| Compound | Space group | Case | Method | Remark | Result |
|---|---|---|---|---|---|
| AgPtY2 | Fm-3m, no. 225 | - | WC | - | average DOS within approximately ±0.2 eV of the Fermi level 0.669 states/eV per atom; average Fermi velocity 5.216 10⁵ m/s; Hill-averaged shear modulus G_H 33.37 GPa; aggregate Young's modulus Y (VRH) 90.02 GPa; second-order elastic constant C11 138.9 GPa; second-order elastic constant C12 79.44 GPa |
| ordered In0.25Ga0.75P0.25Sb0.75 | P3m1, no. 156 | +1% axial strain in the [0001] direction | r2SCAN meta-GGA | - | mean atomic volume 28 Å^3/atom |
| Sn4Ni2Pd | R-3m, no. 166 | - | HSE12 | - | mean atomic volume 19 Å^3/atom |
| AlZnMoTi | Pmmm, no. 47 | - | HSE06 hybrid DFT | - | computed electronic band gap 0.0 eV |
| BaLi4N2 | I41/amd, no. 141 | - | PET-OMAD-S (machine-learned potential) | - | minimum optical phonon frequency ω_min at the Γ point (imaginary modes negative) 56.99 1/cm |
| SnHfO4 | I-4m2, no. 119 | - | PET-OMAD-S (machine-learned potential) | - | mean atomic volume 14 Å^3/atom |
| V2Te | I4/mmm, no. 139 | - | HSE06 hybrid DFT | - | formation energy per atom 0.0 eV atom⁻¹ |
| Cu3Ni | Pm-3m, no. 221 | - | DFT-LDA | without LO-TO splitting | maximum zone-center phonon frequency (no LO-TO splitting) 283 1/cm |
| Sr2BiTaO6 | R-3 | - | DFT (PBEsol) | - | incompressibility 131 GPa |
| GaPtV6 | Pm-3, no. 200 | - | DFT (PBEsol) | - | incompressibility 214 GPa |
| ordered Mg0.5Cd0.5S | P-4m2, no. 115 | -3.6% (001) biaxial strain | r2SCAN meta-GGA | - | unit cell dimension a 3.939 Å; lattice parameter c 6.029 Å; D_calc 3.565 g/cc; average distance from each atom to its closest neighbor 2.456 Å; shortest bond length from Mg to its first coordination sphere 2.432 Å; maximum first-shell bond length around magnesium 2.432 Å |
| SnMgTe2 | R-3m, no. 166 | 1.5 GPa | PET-OMAD-S (machine-learned potential) | without LO-TO splitting | maximum zone-center phonon frequency (no LO-TO splitting) 251 1/cm |